Relaxed structures from a DFT study of As on O's site in HfZrO4 (P-1)

They can include metastable forms and reference structures, such as a clean host or a free molecule. Learned potentials proposed many of the starting structures, and made any amorphous part.

A periodic cell (AsHf12O47Zr12, charge +5), relaxed in r2SCAN with forces of up to 0.34 eV/Å left:
72
Lattice="-6.0065 5.1987 -5.2178 -6.0416 -5.2094 -5.2139 -3.3502 0.0228 10.493" pbc="T T T"
O -8.554 -0.787 -7.122
Zr -10.38 -0.012 -6.626
O -9.102 1.906 -6.49
Hf -7.496 -2.406 -6.358
Hf -7.192 2.998 -6.171
O -10.984 -1.344 -5.269
O -6.427 -3.91 -5.164
O -6.277 1.318 -5.168
O -11.287 1.249 -5.118
O -8.147 -1.753 -4.452
O -8.116 3.415 -4.402
Hf -5.087 -2.69 -4.274
Hf -9.851 -2.848 -4.111
Hf -9.899 2.463 -4.063
Zr -7.01 -0.156 -3.716
Zr -12.053 -0.242 -3.65
O -8.738 0.868 -3.516
O -10.483 -1.381 -2.716
O -5.408 -1.35 -2.735
O -5.288 3.825 -2.666
O -5.647 -3.917 -2.604
O -5.846 1.343 -2.528
O -10.975 1.373 -2.469
O -7.666 -0.883 -1.809
O -7.634 4.293 -1.782
O -12.738 -0.854 -1.717
O -2.393 -0.717 -1.673
Zr -9.38 0.175 -1.539
Zr -4.256 0.184 -1.518
Zr -14.455 0.244 -1.449
Hf -6.457 -2.379 -1.081
Hf -6.497 2.739 -1.075
O -3.175 1.823 -0.885
O -8.09 -3.558 -0.767
O -8.245 1.745 -0.803
O -9.955 -1.382 -0.151
O -4.88 -1.297 -0.103
O -10.553 1.186 0.146
O -5.419 1.238 0.13
O -7.185 -1.734 0.8
O -7.234 3.474 0.826
O -12.328 -1.784 0.86
Hf -8.849 -2.874 1.08
Hf -8.906 2.443 1.066
Zr -10.959 -0.492 1.41
Zr -6.059 -0.193 1.541
Zr -0.938 -0.227 1.572
O -2.634 0.871 1.827
O -7.692 -4.267 1.93
O -7.881 0.847 1.863
As -12.062 1.742 2.292
O -9.533 -1.382 2.519
O -4.496 -1.355 2.544
O -9.473 3.89 2.61
O -10.065 -3.827 2.737
O -4.957 1.321 2.744
O -10.298 1.53 2.658
O -6.771 -0.908 3.614
Zr -3.36 0.204 3.741
Zr -8.417 0.223 3.766
Hf -5.568 2.77 4.119
Hf -5.562 -2.472 4.156
O -7.31 1.771 4.445
O -7.289 -3.476 4.707
O -9.245 -1.223 5.122
O -4.148 -1.324 5.205
O -4.423 1.265 5.349
O -9.049 4.02 5.273
Hf -8.025 2.356 6.372
O -6.289 -2.005 6.556
Zr -5.059 -0.099 6.868
O -6.896 0.77 6.988

A periodic cell (AsHf12O47Zr12, charge +7), relaxed in r2SCAN with forces of up to 0.49 eV/Å left:
72
Lattice="-6.0065 5.1987 -5.2178 -6.0416 -5.2094 -5.2139 -3.3502 0.0228 10.493" pbc="T T T"
Zr -10.557 0.123 -6.615
Hf -7.354 -2.594 -6.278
O -9.057 1.619 -6.181
Hf -6.919 2.879 -5.985
O -10.957 -1.333 -5.273
O -6.385 -3.996 -5.153
O -11.379 1.25 -5.087
O -6.187 1.234 -5.085
O -8.235 -1.622 -4.669
O -8.075 3.45 -4.453
Hf -4.977 -2.846 -4.24
Hf -9.846 -2.846 -4.121
Hf -9.855 2.415 -4.084
Zr -6.973 -0.249 -3.707
Zr -12.023 -0.275 -3.631
O -8.629 0.905 -3.462
O -5.308 -1.471 -2.697
O -10.432 -1.414 -2.7
O -5.267 3.791 -2.611
O -5.881 -3.916 -2.492
O -10.927 1.339 -2.5
O -5.772 1.264 -2.471
O -7.66 -0.96 -1.872
O -2.508 -1.304 -1.841
O -7.64 4.255 -1.753
O -12.659 -0.859 -1.663
Zr -4.307 0.135 -1.488
Zr -14.369 0.194 -1.477
Zr -9.345 0.177 -1.549
Hf -6.517 -2.396 -1.034
Hf -6.465 2.71 -1.041
O -3.074 1.687 -0.903
O -8.163 -3.546 -0.712
O -8.157 1.666 -0.745
O -9.964 -1.34 -0.094
O -4.91 -1.326 -0.075
O -10.484 1.233 0.078
O -5.362 1.226 0.147
O -7.255 -1.704 0.849
O -7.176 3.407 0.871
O -12.252 -1.8 1.043
Hf -8.875 -2.876 1.093
Hf -8.865 2.417 1.078
Zr -11.012 -0.299 1.339
Zr -0.946 -0.264 1.635
Zr -6.051 -0.211 1.57
O -2.604 0.906 1.843
O -7.697 -4.325 1.879
O -7.96 0.795 1.94
O -12.848 0.845 1.985
O -4.467 -1.376 2.525
O -10.027 -3.885 2.728
O -9.896 -1.241 2.737
O -10.43 1.584 2.675
As -12.05 2.293 2.679
O -9.444 3.87 2.664
O -4.962 1.314 2.753
O -6.704 -0.893 3.613
Zr -3.363 0.189 3.733
Zr -8.353 0.14 3.842
Hf -5.528 -2.5 4.137
Hf -5.524 2.743 4.153
O -7.312 -3.434 4.546
O -7.289 1.778 4.522
O -9.155 -1.343 5.204
O -4.083 -1.32 5.201
O -4.449 1.255 5.356
O -8.916 4.003 5.36
O -6.264 -2.042 6.374
Hf -7.881 2.313 6.489
Zr -4.98 -0.141 6.795
O -6.803 0.691 7.084

A periodic cell (AsHf12O47Zr12, charge +6, atomic moments summing to 0.8 μB), relaxed in r2SCAN with forces of up to 0.45 eV/Å left:
72
Lattice="-6.0065 5.1987 -5.2178 -6.0416 -5.2094 -5.2139 -3.3502 0.0228 10.493" pbc="T T T"
Zr -10.532 0.124 -6.62
Hf -7.331 -2.597 -6.258
O -8.994 1.565 -6.076
Hf -6.975 2.854 -6.017
O -10.953 -1.333 -5.275
O -6.352 -3.992 -5.132
O -11.384 1.249 -5.086
O -6.186 1.226 -5.099
O -8.227 -1.617 -4.657
O -8.077 3.455 -4.439
Hf -4.916 -2.834 -4.214
Hf -9.841 -2.843 -4.118
Hf -9.848 2.393 -4.087
Zr -6.964 -0.246 -3.7
Zr -12.028 -0.274 -3.63
O -8.617 0.916 -3.422
O -10.434 -1.413 -2.7
O -5.352 -1.409 -2.708
O -5.268 3.79 -2.616
O -5.861 -3.9 -2.483
O -10.931 1.336 -2.497
O -5.776 1.284 -2.474
O -7.676 -0.97 -1.865
O -2.499 -1.223 -1.826
O -7.628 4.262 -1.755
O -12.664 -0.864 -1.664
Zr -4.297 0.149 -1.496
Zr -14.379 0.187 -1.466
Zr -9.348 0.177 -1.537
Hf -6.512 -2.392 -1.041
Hf -6.468 2.716 -1.038
O -3.068 1.706 -0.898
O -8.16 -3.544 -0.711
O -8.149 1.661 -0.734
O -9.961 -1.343 -0.087
O -4.906 -1.329 -0.087
O -10.473 1.229 0.073
O -5.356 1.226 0.148
O -7.256 -1.707 0.85
O -7.176 3.4 0.879
O -12.23 -1.835 1.01
Hf -8.887 -2.88 1.092
Hf -8.885 2.422 1.087
Zr -11.031 -0.275 1.361
Zr -0.924 -0.268 1.622
Zr -6.048 -0.217 1.566
O -2.588 0.912 1.837
O -7.704 -4.329 1.879
O -7.989 0.792 1.944
O -12.848 0.653 1.97
O -4.465 -1.373 2.517
O -10.026 -3.882 2.737
O -4.955 1.313 2.75
O -10.535 1.637 2.65
As -12.219 2.326 2.703
O -9.435 3.866 2.655
O -9.912 -1.229 2.761
O -6.707 -0.898 3.584
Zr -3.353 0.19 3.725
Zr -8.355 0.132 3.846
Hf -5.526 -2.485 4.151
Hf -5.52 2.747 4.164
O -7.3 -3.45 4.543
O -7.28 1.762 4.509
O -9.134 -1.352 5.213
O -4.034 -1.315 5.179
O -8.94 3.977 5.338
O -4.443 1.243 5.355
O -6.22 -1.974 6.257
Hf -7.887 2.325 6.468
Zr -4.992 -0.167 6.789
O -6.804 0.71 7.079

A periodic cell (AsHf12O47Zr12, charge -3), relaxed in r2SCAN with forces of up to 0.23 eV/Å left:
72
Lattice="-6.0065 5.1987 -5.2178 -6.0416 -5.2094 -5.2139 -3.3502 0.0228 10.493" pbc="T T T"
O -8.593 -0.92 -7.113
Zr -10.239 0.298 -6.844
Hf -7.43 -2.42 -6.37
Hf -7.358 2.729 -6.299
O -8.937 1.543 -5.747
O -10.943 -1.248 -5.291
O -6.479 -3.936 -5.193
O -11.403 1.32 -5.09
O -6.189 1.264 -5.012
O -8.17 -1.7 -4.405
O -8.079 3.456 -4.383
Hf -4.956 -2.748 -4.231
Hf -9.839 -2.811 -4.091
Hf -9.806 2.377 -4.07
Zr -12.035 -0.2 -3.669
Zr -6.974 -0.182 -3.696
O -8.632 0.935 -3.272
O -10.471 -1.344 -2.688
O -5.414 -1.281 -2.744
O -5.325 3.814 -2.678
O -5.948 -3.793 -2.509
O -10.987 1.371 -2.427
O -5.845 1.368 -2.44
O -7.675 -0.905 -1.781
O -7.621 4.319 -1.752
O -12.759 -0.862 -1.725
O -2.473 -0.774 -1.663
Zr -9.354 0.218 -1.453
Zr -4.25 0.248 -1.485
Zr -14.557 0.185 -1.443
Hf -6.486 -2.388 -1.074
Hf -6.44 2.838 -1.032
O -8.187 -3.514 -0.776
O -3.116 1.801 -0.775
O -8.109 1.718 -0.718
O -10.001 -1.37 -0.1
O -4.875 -1.306 -0.119
O -10.335 1.156 0.119
O -5.352 1.275 0.145
O -12.35 -1.732 0.817
O -7.254 -1.733 0.759
O -7.2 3.472 0.882
Hf -8.951 -2.885 1.11
Hf -8.889 2.345 1.198
Zr -5.989 -0.276 1.495
Zr -0.837 -0.216 1.514
Zr -11.067 -0.308 1.574
O -7.763 -4.335 1.845
O -2.624 0.896 1.824
O -7.622 0.871 1.85
As -12.112 2.003 2.005
O -9.523 -1.418 2.539
O -4.364 -1.324 2.514
O -9.499 3.857 2.569
O -10.12 -3.868 2.73
O -4.929 1.354 2.763
O -9.733 1.276 2.922
O -6.727 -1.072 3.229
Zr -3.363 0.181 3.731
Zr -8.28 0.123 3.842
Hf -5.555 2.817 4.171
Hf -5.681 -2.425 4.333
O -7.443 -3.4 4.419
O -7.218 1.709 4.511
O -9.327 -1.251 5.103
O -4.056 -1.356 5.188
O -9.115 3.884 5.162
O -4.464 1.209 5.364
O -6.781 -1.064 5.629
Hf -8.027 2.409 6.399
Zr -5.235 -0.32 6.812
O -6.826 1.007 7.198

A periodic cell (AsHf12O47Zr12, charge -2, atomic moments summing to 0.7 μB), relaxed in r2SCAN with forces of up to 0.44 eV/Å left:
72
Lattice="-6.0065 5.1987 -5.2178 -6.0416 -5.2094 -5.2139 -3.3502 0.0228 10.493" pbc="T T T"
O -8.578 -0.939 -7.094
Zr -10.226 0.274 -6.771
Hf -7.429 -2.428 -6.359
Hf -7.362 2.719 -6.31
O -8.924 1.517 -5.725
O -10.931 -1.258 -5.294
O -6.411 -3.944 -5.15
O -11.4 1.307 -5.097
O -6.187 1.29 -5.013
O -8.16 -1.708 -4.393
O -8.103 3.459 -4.396
Hf -4.959 -2.678 -4.227
Hf -9.841 -2.813 -4.084
Hf -9.826 2.378 -4.066
Zr -12.04 -0.208 -3.667
Zr -6.988 -0.153 -3.701
O -8.638 0.95 -3.26
O -10.473 -1.34 -2.685
O -5.421 -1.264 -2.747
O -5.323 3.863 -2.71
O -5.876 -3.819 -2.547
O -10.996 1.371 -2.427
O -5.837 1.389 -2.444
O -12.779 -0.88 -1.754
O -7.672 -0.901 -1.783
O -7.635 4.311 -1.765
O -2.481 -0.786 -1.681
Zr -14.567 0.179 -1.481
Zr -4.245 0.253 -1.487
Zr -9.352 0.218 -1.448
Hf -6.492 -2.397 -1.091
Hf -6.444 2.839 -1.037
O -8.182 -3.523 -0.788
O -3.091 1.777 -0.752
O -8.104 1.718 -0.716
O -9.995 -1.375 -0.096
O -4.881 -1.315 -0.133
O -10.329 1.149 0.129
O -5.348 1.276 0.143
O -7.244 -1.743 0.744
O -12.367 -1.666 0.809
O -7.201 3.475 0.867
Hf -8.942 -2.881 1.103
Hf -8.883 2.339 1.194
Zr -5.991 -0.28 1.488
Zr -0.908 -0.238 1.515
Zr -11.03 -0.321 1.589
O -7.764 -4.335 1.841
O -2.629 0.89 1.83
O -7.616 0.872 1.856
As -12.151 1.98 2.01
O -9.503 -1.43 2.547
O -4.365 -1.319 2.506
O -9.519 3.846 2.556
O -10.115 -3.876 2.741
O -4.928 1.357 2.769
O -9.739 1.264 2.918
O -6.735 -1.095 3.222
Zr -3.383 0.177 3.743
Zr -8.265 0.132 3.844
Hf -5.554 2.83 4.171
Hf -5.682 -2.437 4.325
O -7.426 -3.457 4.473
O -7.211 1.722 4.521
O -9.329 -1.232 5.1
O -4.079 -1.363 5.186
O -9.125 3.928 5.163
O -4.467 1.214 5.373
O -6.797 -1.055 5.623
Hf -8.024 2.43 6.396
Zr -5.246 -0.309 6.801
O -6.818 1.033 7.199

A periodic cell (AsHf12O47Zr12, charge +7), relaxed in r2SCAN with forces of up to 0.29 eV/Å left:
72
Lattice="-6.0065 5.1987 -5.2178 -6.0416 -5.2094 -5.2139 -3.3502 0.0228 10.493" pbc="T T T"
O -8.596 -0.81 -7.148
Zr -10.361 -0.079 -6.593
Hf -7.482 -2.341 -6.404
O -9.069 1.706 -6.193
O -11.006 -1.443 -5.28
O -6.367 -4.022 -5.141
O -11.347 1.162 -5.08
O -6.211 1.281 -5.133
O -8.146 3.427 -4.566
O -8.15 -1.7 -4.5
Hf -9.817 -2.859 -4.073
Hf -9.847 2.321 -4.115
Zr -6.954 -0.192 -3.769
Zr -12.093 -0.292 -3.67
O -8.617 0.876 -3.485
O -4.978 -1.219 -3.046
O -10.448 -1.394 -2.7
O -5.341 3.981 -2.738
O -10.895 1.286 -2.523
O -5.809 1.428 -2.531
O -5.373 -3.59 -2.416
As -3.878 -2.352 -2.072
O -2.631 -1.077 -1.926
O -7.507 -0.933 -1.877
O -7.734 4.203 -1.874
O -12.773 -0.916 -1.788
Zr -9.334 0.136 -1.533
Zr -14.459 0.16 -1.509
Zr -4.313 0.418 -1.544
Hf -6.594 2.765 -1.06
Hf -6.653 -2.497 -0.978
O -8.206 1.648 -0.751
O -3.043 1.72 -0.785
O -8.196 -3.613 -0.699
O -4.712 -1.57 -0.573
O -9.945 -1.292 -0.084
O -5.358 1.147 0.144
O -10.523 1.255 0.07
O -7.109 -1.758 0.827
O -12.363 -1.552 0.807
O -7.335 3.508 0.764
Hf -8.984 2.394 1.098
Hf -8.914 -2.809 1.167
Zr -1.037 -0.347 1.457
Zr -11.015 -0.2 1.485
Zr -6.099 -0.135 1.639
O -12.513 2.179 1.738
O -7.743 -4.299 1.877
O -7.758 0.917 1.871
O -2.554 0.934 1.898
O -4.474 -1.392 2.41
O -9.59 -1.334 2.497
O -9.578 3.896 2.562
O -10.026 1.36 2.742
O -10.081 -3.847 2.761
O -4.922 1.319 2.773
O -6.734 -0.904 3.587
Zr -3.402 0.172 3.729
Zr -8.427 0.261 3.756
Hf -5.508 -2.507 3.999
Hf -10.46 2.778 4.187
Hf -5.529 2.835 4.168
O -7.261 -3.459 4.465
O -7.236 1.757 4.504
O -9.234 -1.264 5.039
O -4.284 -1.31 5.195
O -9.081 3.914 5.158
O -4.44 1.326 5.378
Hf -8.321 -2.779 5.975
Hf -7.959 2.473 6.329
Zr -5.032 -0.018 6.796
O -6.751 1.006 7.109

A periodic cell (AsHf12O47Zr12, charge +6, atomic moments summing to 0.8 μB), relaxed in r2SCAN with forces of up to 0.20 eV/Å left:
72
Lattice="-6.0065 5.1987 -5.2178 -6.0416 -5.2094 -5.2139 -3.3502 0.0228 10.493" pbc="T T T"
O -8.622 -0.788 -7.153
Zr -10.419 -0.042 -6.664
Hf -7.481 -2.323 -6.424
O -8.921 1.644 -6.062
O -6.441 -4.018 -5.258
O -10.992 -1.359 -5.29
O -11.313 1.244 -5.137
O -6.165 1.276 -5.121
O -8.122 -1.731 -4.497
O -8.08 3.44 -4.533
Hf -9.826 -2.834 -4.096
Hf -9.806 2.382 -4.093
Zr -6.963 -0.183 -3.758
Zr -12.073 -0.245 -3.69
O -8.618 0.885 -3.459
O -5.178 -1.367 -2.875
O -10.448 -1.37 -2.721
O -5.328 3.82 -2.703
O -5.767 -3.928 -2.615
O -10.912 1.316 -2.532
O -5.826 1.347 -2.512
As -3.754 -2.463 -2.004
O -2.615 -1.136 -1.941
O -7.553 -0.902 -1.859
O -12.745 -0.86 -1.785
O -7.69 4.263 -1.835
Zr -14.448 0.207 -1.53
Zr -9.334 0.159 -1.528
Zr -4.338 0.368 -1.501
Hf -6.539 -2.452 -1.059
Hf -6.561 2.769 -1.064
O -3.087 1.767 -0.868
O -8.163 -3.525 -0.776
O -8.232 1.713 -0.776
O -4.795 -1.319 -0.222
O -9.97 -1.269 -0.097
O -10.526 1.269 0.088
O -5.388 1.267 0.129
O -7.148 -1.743 0.783
O -12.327 -1.624 0.835
O -7.303 3.518 0.784
Hf -8.89 -2.764 1.094
Hf -8.947 2.393 1.109
Zr -0.966 -0.285 1.509
Zr -11.041 -0.183 1.496
Zr -6.025 -0.19 1.547
O -7.73 0.881 1.814
O -2.625 0.878 1.816
O -12.614 1.919 1.805
O -7.733 -4.264 1.855
O -4.427 -1.383 2.492
O -9.6 -1.308 2.488
O -9.552 3.924 2.585
O -10.082 -3.803 2.707
O -4.925 1.339 2.746
O -9.995 1.389 2.749
O -6.725 -0.924 3.512
Zr -8.39 0.238 3.714
Zr -3.377 0.209 3.709
Hf -5.519 -2.496 4.02
Hf -5.53 2.842 4.136
Hf -10.38 2.797 4.251
O -7.288 -3.429 4.534
O -7.236 1.773 4.458
O -9.2 -1.271 5.063
O -4.305 -1.305 5.231
O -9.003 3.952 5.198
O -4.421 1.329 5.336
Hf -8.432 -2.849 6.067
Hf -7.933 2.421 6.346
Zr -4.998 0.004 6.784
O -6.815 0.837 7.049

A periodic cell (AsHf12O47Zr12, charge +7), relaxed in r2SCAN with forces of up to 0.20 eV/Å left:
72
Lattice="-6.0065 5.1987 -5.2178 -6.0416 -5.2094 -5.2139 -3.3502 0.0228 10.493" pbc="T T T"
O -8.5 -0.948 -7.026
Zr -10.127 0.206 -6.724
Hf -7.383 -2.46 -6.26
Hf -7.296 2.76 -6.309
O -8.965 1.634 -5.915
O -10.915 -1.173 -5.274
O -6.293 -3.959 -5.1
O -11.369 1.455 -5.094
O -6.232 1.238 -5.015
O -8.154 3.502 -4.455
O -8.103 -1.752 -4.307
Hf -9.788 -2.759 -4.055
Hf -9.688 2.258 -4.043
Zr -6.887 -0.259 -3.707
Zr -12.143 -0.149 -3.669
O -8.642 0.792 -3.29
O -5.421 -1.457 -2.696
O -10.522 -1.333 -2.673
O -5.334 3.683 -2.747
O -5.772 -3.997 -2.524
O -11.019 1.348 -2.48
O -6.048 1.055 -2.041
O -2.567 -1.026 -1.839
O -12.812 -0.853 -1.796
O -7.564 4.423 -1.739
O -7.701 -0.847 -1.492
Zr -14.536 0.231 -1.463
Zr -9.648 0.161 -1.503
Zr -4.082 0.175 -1.524
Hf -6.424 -2.641 -1.209
Hf -6.356 3.047 -1.058
O -8.088 1.711 -0.82
O -3.109 1.725 -0.707
O -8.174 -3.354 -0.616
As -6.9 0.385 -0.51
O -5.588 -0.976 -0.095
O -10.064 -1.305 -0.043
O -10.483 1.294 0.124
O -5.532 1.418 0.302
O -12.352 -1.704 0.804
O -7.26 3.502 0.831
O -7.693 0.225 1.093
Hf -8.982 2.486 1.101
Hf -9.187 -2.88 1.206
Zr -0.915 -0.241 1.478
Zr -11.119 -0.211 1.586
O -7.797 -4.176 1.864
Zr -5.759 -0.12 1.936
O -12.765 0.946 1.913
O -2.618 0.911 1.895
O -4.355 -1.403 2.548
O -9.617 3.853 2.517
O -9.549 -1.396 2.591
O -9.826 1.313 2.735
O -10.199 -3.881 2.787
O -4.839 1.391 2.855
O -6.811 -0.944 3.397
Zr -3.235 0.266 3.839
Zr -8.545 0.098 3.869
Hf -5.619 -2.442 4.213
Hf -5.623 2.86 4.16
O -7.291 1.693 4.321
O -7.305 -3.509 4.499
O -9.137 3.906 5.126
O -9.179 -1.308 5.199
O -3.994 -1.314 5.154
O -4.527 1.248 5.4
O -6.397 -1.684 6.006
Hf -7.968 2.474 6.234
Hf -8.036 -2.86 6.356
Zr -5.191 -0.257 6.754
O -7.018 0.886 7.127

A periodic cell (AsHf12O47Zr12, charge +6, atomic moments summing to 0.9 μB), relaxed in r2SCAN with forces of up to 0.23 eV/Å left:
72
Lattice="-6.0065 5.1987 -5.2178 -6.0416 -5.2094 -5.2139 -3.3502 0.0228 10.493" pbc="T T T"
O -8.513 -0.964 -7.047
Zr -10.132 0.187 -6.72
Hf -7.358 -2.439 -6.284
Hf -7.318 2.764 -6.28
O -9.018 1.663 -5.922
O -10.903 -1.224 -5.291
O -6.285 -3.947 -5.103
O -11.392 1.33 -5.108
O -6.234 1.27 -5.017
O -8.184 3.532 -4.454
O -8.114 -1.711 -4.366
Hf -9.766 -2.78 -4.069
Hf -9.772 2.329 -4.074
Zr -6.893 -0.245 -3.759
Zr -12.153 -0.174 -3.693
O -8.655 0.859 -3.304
O -5.443 -1.454 -2.722
O -10.523 -1.34 -2.698
O -5.337 3.67 -2.739
O -5.769 -4.005 -2.524
O -11.043 1.374 -2.499
O -6.074 1.035 -2.048
O -2.573 -1.03 -1.854
O -12.81 -0.879 -1.8
O -7.583 4.378 -1.762
O -7.726 -0.911 -1.58
Zr -9.673 0.181 -1.556
Zr -14.522 0.231 -1.454
Zr -4.082 0.161 -1.481
Hf -6.392 -2.657 -1.204
Hf -6.358 3.028 -1.05
O -8.12 1.654 -0.756
O -3.045 1.687 -0.703
O -8.149 -3.379 -0.603
As -6.937 0.347 -0.579
O -10.034 -1.293 -0.07
O -5.303 -1.219 -0.025
O -10.476 1.293 0.128
O -5.419 1.383 0.246
O -12.335 -1.711 0.792
O -7.272 3.526 0.788
Hf -9.185 -2.902 1.188
Hf -8.967 2.438 1.186
Zr -0.908 -0.248 1.483
Zr -11.136 -0.2 1.567
O -7.738 0.771 1.705
O -7.796 -4.187 1.875
Zr -5.819 -0.109 1.851
O -12.799 0.932 1.9
O -2.569 0.949 1.919
O -9.56 -1.389 2.532
O -4.351 -1.358 2.6
O -9.604 3.852 2.555
O -10.186 -3.885 2.78
O -9.997 1.329 2.795
O -4.85 1.366 2.825
O -6.835 -1.038 3.316
Zr -8.506 0.151 3.754
Zr -3.26 0.232 3.822
Hf -5.605 2.846 4.148
Hf -5.6 -2.408 4.211
O -7.262 1.683 4.38
O -7.277 -3.528 4.51
O -9.164 -1.281 5.14
O -9.133 3.917 5.148
O -3.999 -1.301 5.183
O -4.534 1.249 5.387
O -6.413 -1.659 5.99
Hf -7.951 2.46 6.239
Hf -8.04 -2.848 6.337
Zr -5.186 -0.267 6.766
O -7.018 0.891 7.157

A periodic cell (AsHf12O47Zr12, charge +7), relaxed in r2SCAN with forces of up to 0.35 eV/Å left:
72
Lattice="-6.0065 5.1987 -5.2178 -6.0416 -5.2094 -5.2139 -3.3502 0.0228 10.493" pbc="T T T"
O -8.54 -0.918 -7.058
Zr -10.299 0.091 -6.624
Hf -7.39 -2.458 -6.281
Hf -7.385 2.846 -6.335
O -9.054 1.69 -6.165
O -10.941 -1.322 -5.299
O -6.246 -3.903 -5.153
O -6.272 1.263 -5.088
O -11.35 1.246 -5.02
O -8.146 -1.716 -4.47
O -8.071 3.494 -4.474
Hf -9.732 2.466 -4.265
Hf -9.798 -2.878 -4.138
Hf -4.879 2.352 -4.073
Zr -11.998 -0.257 -3.708
Zr -6.977 -0.237 -3.747
O -8.794 0.869 -3.375
O -5.39 -1.324 -2.754
O -10.529 -1.461 -2.718
O -5.271 3.819 -2.679
O -5.562 -3.882 -2.557
O -5.916 1.336 -2.499
O -11.166 1.049 -2.025
O -2.537 -0.86 -1.861
O -7.678 -1.01 -1.845
O -7.576 4.265 -1.82
O -12.798 -0.867 -1.537
Zr -9.191 0.175 -1.515
Zr -4.259 0.233 -1.529
Hf -6.41 -2.427 -1.092
Hf -6.456 2.763 -1.047
O -3.037 1.699 -0.79
O -8.071 -3.569 -0.706
O -8.232 1.735 -0.706
As -11.992 0.323 -0.508
O -4.898 -1.306 -0.149
O -10.593 -1.004 -0.14
O -5.371 1.256 0.113
O -10.678 1.404 0.334
O -7.27 -1.685 0.745
O -7.188 3.479 0.897
O -12.748 -0.08 1.042
Hf -8.798 -2.935 1.162
Hf -8.865 2.455 1.161
Zr -6.032 -0.244 1.48
Zr -0.832 -0.209 1.521
O -2.487 0.929 1.847
Zr -10.842 -0.145 1.921
O -7.726 0.922 1.897
O -7.731 -4.369 1.95
O -4.451 -1.52 2.479
O -9.593 3.885 2.539
O -9.453 -1.421 2.55
O -10.129 -3.853 2.738
O -4.845 1.204 2.688
O -9.953 1.393 2.859
O -6.698 -0.814 3.467
Zr -8.753 -5.025 3.716
Zr -3.2 0.205 3.707
Zr -8.337 0.296 3.841
Hf -5.47 2.57 3.998
Hf -5.478 -2.173 4.172
O -7.184 -3.555 4.49
O -7.226 1.864 4.598
O -9.124 -1.274 5.15
O -3.995 -1.179 5.159
O -9.14 3.927 5.166
O -4.429 1.443 5.336
O -6.39 -1.68 6.045
Hf -8.138 -2.637 6.317
Zr -5.21 -0.132 6.767
O -6.864 1.052 7.08

A periodic cell (AsHf12O47Zr12, charge +5), relaxed in r2SCAN with forces of up to 0.41 eV/Å left:
72
Lattice="-6.0065 5.1987 -5.2178 -6.0416 -5.2094 -5.2139 -3.3502 0.0228 10.493" pbc="T T T"
O -8.625 -1.084 -7.258
Zr -10.244 0.172 -6.749
Hf -7.372 -2.39 -6.303
Hf -7.36 2.821 -6.348
O -8.976 1.629 -6.026
O -10.918 -1.297 -5.361
O -6.251 -3.91 -5.153
O -6.281 1.246 -5.095
O -11.34 1.288 -5.007
O -8.198 -1.636 -4.533
O -8.058 3.502 -4.499
Hf -9.801 -2.859 -4.163
Hf -9.702 2.432 -4.235
Hf -4.73 -2.79 -4.073
Hf -4.887 2.298 -4.094
Zr -12.022 -0.242 -3.761
Zr -6.964 -0.27 -3.714
O -8.778 0.89 -3.289
O -5.277 3.827 -2.773
O -10.554 -1.457 -2.729
O -5.367 -1.361 -2.717
O -5.791 -3.89 -2.47
O -5.887 1.315 -2.498
O -11.21 0.988 -1.999
O -7.692 -1.03 -1.858
O -2.54 -0.914 -1.875
O -7.598 4.23 -1.862
O -12.889 -0.953 -1.723
Zr -4.232 0.224 -1.511
Zr -9.211 0.163 -1.418
Hf -6.433 -2.426 -1.056
Hf -6.414 2.791 -1.077
O -2.988 1.659 -0.771
O -8.124 -3.542 -0.707
O -8.092 1.658 -0.688
As -12.146 0.221 -0.578
O -4.883 -1.299 -0.122
O -10.219 -1.333 -0.02
O -5.344 1.266 0.12
O -10.424 1.39 0.256
O -7.286 -1.658 0.76
O -7.202 3.537 0.792
Hf -8.918 -2.822 1.115
Hf -8.827 2.42 1.146
Zr -6.011 -0.258 1.5
Zr -0.853 -0.198 1.492
Zr -10.96 -0.071 1.772
O -2.52 0.93 1.839
O -7.773 -4.303 1.905
O -12.806 0.965 1.885
O -7.648 0.966 1.941
O -4.452 -1.549 2.498
O -9.614 3.877 2.495
O -9.476 -1.319 2.6
O -10.177 -3.794 2.697
O -4.837 1.201 2.699
O -9.955 1.364 2.833
O -6.701 -0.864 3.452
Zr -8.805 -4.99 3.613
Zr -3.199 0.186 3.717
Zr -8.372 0.229 3.822
Hf -5.43 2.56 4.008
Hf -5.469 -2.23 4.187
O -7.253 -3.596 4.493
O -7.194 1.836 4.622
O -3.976 -1.228 5.132
O -9.097 3.934 5.122
O -9.132 -1.278 5.185
O -4.463 1.296 5.314
O -6.397 -1.664 5.98
Zr -5.227 -0.177 6.718
O -6.867 1.018 7.091
